Simulation summary

With HSE06, we obtain for a vacancy–Hf defect pair (V_Ga–Hf_Ga) in beta-gallium sesquioxide in C2/m (on the Ga site with 4 O neighbours at a mean 1.84 Å and the Ga site with 4 O neighbours at a mean 1.84 Å, net spin 1 μB at charge -1 and 0 μB at charge -2, in a metastable form at charge -2) (remark: it has rearranged away from the named sites; one charge is never the lowest (negative U); the carrier changes its orbital on the way; the host also self-traps holes; from an extrapolated curve; such barriers missed their lab check, and real ones can be far lower) a classical barrier for hole capture at charge state -2 (configuration-coordinate diagram) of 0.20 eV. Calculations on Mg at the Hf position (Mg_Hf) in o-hafnium(IV) oxide in Pca2₁ (net spin 0 μB at charge 0 and 1 μB at charge -1) with DD-r²SCAN (remark: one charge is never the lowest (negative U); the carrier changes its orbital on the way; one vibration describes it poorly; such barriers missed their lab check, and real ones can be far lower) yield a classical barrier for hole capture at charge state -1 (configuration-coordinate diagram) of 0.45 eV. Calculations on Sb at the Hf position (Sb_Hf) in hafnium zirconate (HfZrO₄) in Pc (net spin 0 μB at charge +1 and 1 μB at charge 0) with DD-r²SCAN (remark: one charge is never the lowest (negative U); from an extrapolated curve; such barriers missed their lab check, and real ones can be far lower) yield a classical thermal barrier for electron capture from the 1D configuration-coordinate model, starting charge state +1 of 0.09 eV. With HISS, we obtain for interstitial N in bixbyite In2O3 in Ia-3 (net spin 2 μB at charge +1 and 1 μB at charge 0) (remark: such barriers missed their lab check, and real ones can be far lower) a classical thermal barrier for electron capture from the 1D configuration-coordinate model, starting charge state +1 of 0.06 eV and an E_b (Marcus), electron capture, q = +1 of 0.05 eV. Calculations on vanadium (V, which isn't a vacancy) on Si's site next to interstitial H in 4H-SiC in P63mc (on the quasi-cubic site of Si, net spin 0 μB at charge +2 and 1 μB at charge +1) with DD-r²SCAN (remark: such barriers missed their lab check, and real ones can be far lower) yield a classical barrier for hole capture at charge state +1 (configuration-coordinate diagram) of 0.03 eV and an activation barrier for capture of a hole at charge +1, Marcus model of 0.04 eV. With HISS, we obtain for Co on Ti's site in rutile TiO2 in P42/mnm (net spin 1 μB at charge 0 and 2 μB at charge -1, in a metastable form at charge -1) (remark: the same atoms are lower as another defect; a lower electronic state was found; depends on the cell's size; from an extrapolated curve; such barriers missed their lab check, and real ones can be far lower) a classical thermal barrier for electron capture from the 1D configuration-coordinate model, starting charge state 0 of 1.00 eV. With r²SCAN, we obtain for a vacancy–C defect pair (V_O–C_O) in α-aluminum(III) oxide (net spin 1 μB at charge -1 and 0 μB at charge -2, in a metastable form at charge -2) (remark: such barriers missed their lab check, and real ones can be far lower) a classical thermal barrier for electron capture from the 1D configuration-coordinate model, starting charge state -1 of 0.22 eV, an E_b (Marcus), electron capture, q = -1 of 0.25 eV and an activation barrier for capture of a hole at charge -2, Marcus model of 2.32 eV.